| formula | symmetry | case | theory | remark | result |
|---|---|---|---|---|---|
| TiSi$_{2}$ (titanium disilicide) | Cmcm, #63 | Ru in an interstitial position | r2SCAN | not checked against measurements | E$_{sol}$(Ru) vs. bulk Ru 0.79 eV |
| INT2 for cleavage of the Ti-O bond of the TiO$_{2}$ model cluster TiF$_{3}$-OTi(OH)$_{3}$ by F⁻ in aqueous solution | - | 3 further explicit waters, etchant at 1 mol/L, a path on which the metal first binds the new group; at this point: with the bond whole and a new group other than water on the metal | ωB97M-V/SMD//B3LYP-D4 | - | Wiberg bond index of the Ti–O bond to the leaving group 0.42 |
| the aqueous cleavage of the Zn-O bond of Zn(OH)(H2O)2-OZn(OH)(H2O)2 (a cluster model of an oxide of In, Ga, Zn or Sn, such as IGZO or ITO) by HF2⁻ with NH4⁺ | - | 3 further explicit waters, etchant at 1 mol/L, its parts already together, a path on which the metal first binds the new group | ωB97M-V/C-PCM//B3LYP-D4 | this method missed its lab check; the change with temperature is unreliable; the metal has fewer neighbors than in many solids, so may react far more easily than its film; the metal may hold too few waters; ωB97M-V's barriers on metals are below measured ones; forms with a further bridge, which can be much lower, were left out | per-bond log10 TST rate (rate in s⁻¹) for 1 M preassociated etchant at T = 80 °C 3.5 |
| shorted metal-ferroelectric-metal structure of Pca2_1 ZrO$_{2}$(001) with Pt(111) as top and bottom electrodes | - | single-domain film of 8 cation layers, sharp interfaces, fcc Pt electrodes strained to the film lattice, P relative to cubic fluorite | r²SCAN+rVV10 | this method missed its lab check; the electrode is strained by up to 5.3%; an electrode reconstructed; includes any change in the interface's bonding | change in electron Schottky barrier height on polarization reversal (P away from minus toward the electrode) -0.41 eV; effective screening length λ$_{eff}$ -0.030 Å |
| amorphous phase of In-Ga-Zn-O with 1:4:1 cation stoichiometry | - | O atom (bonded to 2 In, 1 Ga and 1 Zn at 1.94 to 2.16 Å), quenched, defect-free, sample ID 4 | r2SCAN | such values missed their lab check; a learned potential made the glass | ¹⁷O quadrupole coupling constant (C_Q) 2.00 MHz; η (EFG) 0.57 |
| TiSi (titanium monosilicide) | Pnma, #62 | Fe in an interstitial position | r2SCAN | - | Fe Bader charge -0.91 e; local magnetic moment on Fe 0.84 Bohr magnetons; defect relaxation volume 14.3 Å3; nearest Fe–Ti separation 2.26 Å; nearest Fe–Si separation 2.29 Å |
| α-cristobalite SiO$_{2}$(101) at a surface fluorine density of 4.9 nm⁻² | - | ligand transfer F* + SiF2Cl2 → Cl* + SiF3Cl, which hands Cl to a top Si atom (originally bonded to 3 O and 1 F), 1.63 nm² slab cell | r²SCAN+rVV10 | not checked against measurements | adsorption energy before reaction (negative if bound) -0.36 eV; energy change of reaction, separated reactants to products after desorption -0.02 eV; ΔE$_{rxn}$ (separated reactants → adsorbed products, before desorption) -0.23 eV; desorption energy (E$_{des}$) of the gas-phase product 0.21 eV |
| 4H-SiC (P63mc) with Pb on 2.78% of the C sites (1.3×10²¹ cm⁻³) | - | periodic array of neutral dopants, site beside 4 Si (hexagonal), at the undoped r2SCAN lattice, site symmetry 3m, no spin-orbit coupling | HSE06 on r²SCAN geometries | this method missed its lab check; another form is close in energy, and other methods may prefer it; other states lie between the host-like edges | theoretical ΔE$_{g}$ on doping (host-like band edges) 0.154 eV |
| decomposition of Ru(CO)$_{5}$* to Ru(CO)$_{4}$* + CO* on Al-terminated RuAl(100) with an overlayer of 14.9 Al atoms nm⁻² | - | slab cell with a surface area of 1.61 nm² | optB88-vdW//rev-vdW-DF2 | the same calculation in rev-vdW-DF2 missed its lab check on clean surfaces' barriers; the surface itself rearranges; the layer is metastable; further bonds break past the saddle | transition-state energy relative to the gas-phase reactant -2.44 eV; coverage-induced shift of the transition-state energy from its clean-surface value, both relative to the gas phase -0.42 eV |
| monoclinic zirconium dioxide | P2$_{1}$/c, #14 | Al–La defect pair ($\mathrm{Al_{Zr}}$–$\mathrm{La_{Zr}}$), charge -1, spin 1/2, about C1 symmetry, nucleus: Zr with 7 O at 2.08 to 2.22 Å, 3.1 Å from the atom with the most spin | r²SCAN on HSE06 geometries | this charge is never the stable one; the isotropic part is numerically unsure by about 3 MHz; the isotropic part lacks core polarization; in a test radical the isotropic part was over 25% off the all-electron value | ⁹¹Zr Fermi contact term A$_{iso}$ 5.57 MHz |
| a single Rh adatom on bare β-Mo2N(001) | - | - | rev-vdW-DF2 | the same calculation in r2SCAN+rVV10 missed its lab check on barriers | lowest-barrier direction's hop activation energy 1.074 eV; surface migration energy by the hopping mechanism, second easiest direction 1.125 eV |
| BAs (space group F-43m) doped with Se to 1.1×10²¹ cm⁻³ (3.12% substitution of As) | - | periodic dopants in the neutral charge state, lattice vectors of the r2SCAN-relaxed undoped host | r2SCAN | not checked against measurements | average linear lattice expansion if the cell were free to relax 0.044 %; linear lattice strain per unit dopant concentration 0.38 Å3; theoretical bandgap variation arising from impurity-induced lattice strain alone 0.001 eV |
| *CH$_{3}$CH$_{2}$OH → *CH$_{3}$CH$_{2}$O + *H on CH$_{2}$CHCH$_{2}$*-precovered Rh(111), 3.0 CH$_{2}$CHCH$_{2}$* nm⁻² | - | slab cell with a surface area of 1.01 nm² | rev-vdW-DF2 | this method missed its lab check on clean surfaces' barriers; any barrier to entering the layer is left out | transition-state energy relative to the gas-phase reactant 0.06 eV |
| migration of the N atom from a deeper site toward the Si-terminated (011) surface of PtSi | - | axes b < a < c, 1.3 N atoms/nm², from its most stable site up to 2.37 Å deep to that on the surface | RPBE on rescaled rev-vdW-DF2 geometries | not checked against measurements; a whole plane shifted sideways, so it may depend on the slab's size; the saddle leads to a state with a displaced host atom; not the effective barrier, as the route passes a lower minimum that would trap the atom | saddle-point energy relative to the initial site, ZPE not included 1.35 eV |
| amorphous GaZnO_x (Ga/Zn = 1/5) | - | O atom (neighbours Zn at 1.80 Å (which has 3 O), Ga at 1.91 Å (4 O), Zn at 2.08 Å (4 O); 2.21 Å from the defect) at an O vacancy (charge +2; the missing O was bonded to 1 Ga and 3 Zn; nearest metals Ga at 2.0 Å, Zn at 2.1 Å, Zn at 2.6 Å, Zn at 2.7 Å and Ga at 3.2 Å) | r2SCAN | such values missed their lab check; a learned potential made the glass | ¹⁷O quadrupole coupling constant (C_Q) 4.67 MHz; η (EFG) 0.64 |
| gaseous TeHI | - | name: hydridoiodotellurium | binary-encounter-Bethe (BEB) theory on G0W0 levels//ωB97X-D3(BJ) | not checked against measurements | total ionization cross section at an incident electron energy of 70 eV 11.4 Å²; total ionization cross section at an incident electron energy of 100 eV 10.3 Å²; total ionization cross section at an incident electron energy of 200 eV 7.30 Å²; total ionization cross section at an incident electron energy of 500 eV 3.93 Å²; total ionization cross section at an incident electron energy of 1000 eV 2.30 Å² |
| gas-phase protolysis Pt(CH3O)(CH3)(cod) + CH3OH → Pt(CH3O)2(cod) + CH4 | - | cod: 1,5-cyclooctadiene | ωB97X-D3(BJ) | - | length of the new platinum–oxygen bond in the first reaction product 1.96 Å; Mayer bond order (MBO) of the newly formed Pt–O bond in the first product 0.72; Hirshfeld partial charge on the Pt atom of the first product 0.52 e; newly formed H–C bond distance in product 2 1.10 Å; Mayer's bond order for the new hydrogen-carbon bond in the second-listed product 1.00 |
| HfO2 | Pca21 | F on O's site next to F on O's site, charge +1, spin 1/2, on the O site with 3 Hf at a mean 2.10 Å and the O site with 3 Hf at a mean 2.10 Å, about C1 symmetry, nucleus: Hf with 7 O at 2.07 to 2.25 Å, 3.18 Å from the atom with the most spin | DD-PBE0 on HSE06 geometries | hardly checked against measurements for such a metal; this charge is never the stable one; the electron may be partly the host's own; the orbital term is left out, and may be large; the isotropic part lacks core polarization | isotropic hyperfine coupling constant of ¹⁷⁷Hf -7.24 MHz; ¹⁷⁷Hf anisotropic hyperfine parameter b (A∥ = a + 2b) 8.14 MHz |
| amorphous phase of In-Ga-Zn-O with 1:2:1 cation stoichiometry | - | Ga atom (with a share of the trapped electrons; neighbours O at 1.91, 1.91 and 1.95 Å; nearest metal Ga at 2.48 Å; 1.52 Å from the defect) at an O vacancy (charge 0; the missing O was bonded to 1 In and 2 Ga; nearest metals Ga at 1.5 Å, Ga at 1.8 Å, In at 2.9 Å, In at 2.9 Å and Zn at 3.2 Å) | LAK ΔSCF on r²SCAN geometries | not checked against measurements; a learned potential made the glass | XPS chemical shift ΔE$_{b}$ of the Ga 2p level relative to its mean in the defect-free film -0.49 eV |
| gaseous MoCpF | - | name: (cyclopentadienyl)fluoromolybdenum | G0W0@ωB97X-D3(BJ)//ωB97X-D3(BJ) | not checked against measurements | ionization energy of occupied level 1, counted from the highest, degenerate levels grouped 6.5 eV; ionization energy of occupied level 2, counted from the highest, degenerate levels grouped 7.1 eV; ionization energy of occupied level 3, counted from the highest, degenerate levels grouped 7.4 eV; ionization energy of occupied level 4, counted from the highest, degenerate levels grouped 7.7 eV; ionization energy of occupied level 5, counted from the highest, degenerate levels grouped 10.0 eV; ionization energy of occupied level 6, counted from the highest, degenerate levels grouped 13.2 eV |
| amorphous InGaO_x (In/Ga = 1/1) | - | Ga atom (bonded to 4 O at 1.81 to 1.88 Å), quenched, defect-free, sample ID 6 | HSE06 on r²SCAN geometries | such values missed their lab check; a learned potential made the glass | nuclear quadrupole coupling constant C_Q of ⁷¹Ga -14.8 MHz |
| O vacancy holding one H in amorphous In-Mg oxide (In:Mg = 5:1) | - | - | DD-PBE0 | a learned potential made the glass; not checked against measurements | σ(ΔE) over sites per H for vacancy filling from H$_{2}$(g), q$_{empty}$ = 0, q$_{filled}$ = +1, E$_{F}$ = E$_{CBM}$ 0.24 eV; σ(ΔE) over sites per H for vacancy filling from H$_{2}$(g), q$_{empty}$ = +2, q$_{filled}$ = +1, E$_{F}$ = E$_{CBM}$ 0.47 eV |
| ordered Hf$_{0.5}$Zr$_{0.5}$O$_{2}$ | Pc, #7 | La–Ti defect pair ($\mathrm{La_{Zr}}$–$\mathrm{Ti_{Hf}}$), polar orthorhombic phase, Hf and Zr in alternate (001) planes, charge 0, spin 1/2, about C1 symmetry, nucleus: O with 2 Zr at 2.04 to 2.17 Å and 1 Hf at 2.13 Å, 2.71 Å from the atom with the most spin | DD-PBE0 on HSE06 geometries | a lower, rearranged state exists | isotropic ¹⁷O HFCC -2.04 MHz; ¹⁷O anisotropic hfi parameter (A∥ − a)/2 -3.50 MHz; nuclear quadrupole coupling constant of ¹⁷O 1.48 MHz; N↑ − N↓ in the atom's Voronoi cell 0.019 electrons |
| gas-phase reaction HfEt(OMe)3 → Hf(OMe)3 + Et | - | - | a collision-limit estimate on ωB97M-V//PBE0-D3(BJ) | not checked against measurements | log10 of the upper-bound first-order rate constant (s⁻¹) in the high-pressure limit at 200 °C -13.2; log10 of the upper-bound first-order rate constant (s⁻¹) in the high-pressure limit at 300 °C -7.4; log10 of the upper-bound first-order rate constant (s⁻¹) in the high-pressure limit at 400 °C -3.3 |
| hafnon (hafnium orthosilicate) | - | Si–Y defect pair ($\mathrm{Si_{Hf}}$–$\mathrm{Y_{Hf}}$), charge -2, spin 1/2, about C1 symmetry, nucleus: O with 1 Si at 1.60 Å and 1 Hf at 2.13 Å, 2.48 Å from the atom with the most spin | HSE06 | - | isotropic ¹⁷O HFCC -76.0 MHz; ¹⁷O anisotropic hfi parameter (A∥ − a)/2 -6.37 MHz; nuclear quadrupole coupling constant of ¹⁷O -2.55 MHz; quadrupole asymmetry parameter 0.87; N↑ − N↓ in the atom's Voronoi cell 0.056 electrons; atomic s spin population ρ$_{s}$ (PAW sphere) 0.008 electrons |
| HfSSe (S/Hf/Se, bottom to top) atop monolayer SnS$_{2}$, AbC BaC stacking | - | stacking listed bottom to top, anions in uppercase, layers strained to a common in-plane lattice constant | HSE06-D3(BJ) on r²SCAN+rVV10 geometries | not checked against measurements | ΔV (top vacuum − bottom vacuum) -19.0 mV |
| the reaction HBr* → Br* + H* on Al-terminated Al3Ti(110) precovered with 8.6 Br per nm² | - | 1.4 nm² cell | rev-vdW-DF2 | this method missed its lab check on clean surfaces' barriers; the layer has a lower arrangement that the search missed; the surface itself rearranges; counts from the reactant's rearranged layer; may include a further rebuilding of the surface | transition-state energy relative to the gas-phase reactant 0.69 eV; coverage-induced shift of the transition-state energy from its clean-surface value, both relative to the gas phase 0.92 eV |
| layered hexagonal GaN alloyed with Fe (4.17% of the cation sublattice), flat layers imposed | - | zero pressure, one Ga$_{46}$Fe$_{2}$N$_{48}$ SQS | r2SCAN | not checked against measurements | energy referenced to the wurtzite polymorph 476.1 meV per formula unit |
| AlN(0001) with 0.75 F per top-layer Al atom | - | surface F atom (bonded to Al; accepting an H bond from O; 0.1 Å below the adsorbate-free surface's top heavy atom) beside intact adsorbed acetylacetone (enol), surface concentration Γ = 1.00 nm⁻² | PBEsol ΔSCF on r²SCAN+rVV10 geometries | its lab check passed, but had no case like this; the slab has an unscreened polarization field; the slab's own field lowers the top's lines by roughly 0.55 eV against the substrate's; a bond of the surface opens | F 1s core ionization energy (relative to the vacuum level of the surface with no adsorbate, calibrated using one experimental peak) 691.48 eV |
| amorphous In-Ga oxide (In:Ga = 1:2) | - | Ga atom (bonded to 5 O; 3.76 Å from the defect) at an O vacancy (charge +2; the missing O was bonded to 3 Ga; nearest metals Ga at 1.9 Å, Ga at 2.2 Å, Ga at 2.6 Å, In at 2.8 Å and Ga at 3.1 Å) | r2SCAN | not checked against measurements; a learned potential made the glass; includes a lasting rearrangement of the glass; without the cell's charged background, about 0.2 eV higher per unit of positive charge; with the core hole its sign may differ | initial-state gallium 1s core-electron binding energy minus its mean value in the film without defects 0.02 eV; change in the atom's initial-state Ga 1s binding energy on introducing the defect 0.22 eV |
| amorphous InZnO_x (In/Zn = 5/1) | - | O atom (neighbours In at 2.14 Å (which has 6 O), In at 2.16 Å (6 O), In at 2.17 Å (5 O), In at 2.21 Å (5 O); 3.04 Å from the defect) at an O vacancy (charge 0; the missing O was bonded to 3 In; nearest metals In at 2.3 Å, In at 2.3 Å, In at 2.4 Å, In at 2.8 Å and In at 3.2 Å) | LAK on r²SCAN geometries | such values missed their lab check; a learned potential made the glass | ¹⁷O quadrupole coupling constant (C_Q) 1.16 MHz; η (EFG) 0.63 |
| 3C-SiC | F-43m | B on C's site next to a vacancy of C, 3C polytype, charge +1, Cs symmetry, atom: the defect's B, with 4 Si as neighbours | r2SCAN | - | highest local vibrational mode (LVM) frequency with only this atom allowed to move 847 cm-1; Einstein-oscillator wavenumber ν̃_E for one atom vibrating along its second-stiffest axis in an otherwise rigid lattice 820 cm-1; lowest principal Einstein frequency of the atom with the rest of the lattice held fixed 711 cm-1 |